Task: estimate the PET-OMat-S (machine-learned potential) result for monoclinic hafnium zirconium molybdenum carbide HfZr2MoC4 [C2/m] (remark: without LO-TO splitting).
Answer: highest phonon wavenumber at q = 0 (without LO–TO splitting) 675 1/cm

Q: What does GGA-PBEsol give for rhombohedral magnesium lutetium aluminum oxide MgLuAlO4 [R3m] (remark: without LO-TO splitting)?
A: The highest phonon wavenumber at q = 0 (without LO–TO splitting) is 741 1/cm.

Q: What does GGA-PBEsol give for Cs2SrPb2Se4 [C2/m] (remark: without LO-TO splitting)?
A: The highest phonon wavenumber at q = 0 (without LO–TO splitting) is 176 1/cm.

Task: estimate the GGA-PBEsol result for orthorhombic manganese chromium tungsten oxide MnCr2WO8 [Cmmm] (remark: not the ground state; without LO-TO splitting).
Answer: highest phonon wavenumber at q = 0 (without LO–TO splitting) 781 1/cm

Q: What does GGA-PBEsol give for tetragonal intermetallic MgTaPt2 [P4/mmm] (remark: without LO-TO splitting)?
A: The highest phonon wavenumber at q = 0 (without LO–TO splitting) is 294 1/cm.

Q: What does SevenNet-l3i5 (machine-learned potential) give for tetragonal Cs2GeF2Cl4 [I4/mmm] (remark: without LO-TO splitting)?
A: The highest phonon wavenumber at q = 0 (without LO–TO splitting) is 530 1/cm.

Task: estimate the PET-OMAD-S (machine-learned potential) result for monoclinic Hg3Zn2Se2Te3 [Cm] (remark: without LO-TO splitting).
Answer: highest phonon wavenumber at q = 0 (without LO–TO splitting) 200 1/cm

Q: What does GGA-PBEsol give for RbKCd2As2 [P-3m1] (remark: without LO-TO splitting)?
A: The highest phonon wavenumber at q = 0 (without LO–TO splitting) is 188 1/cm.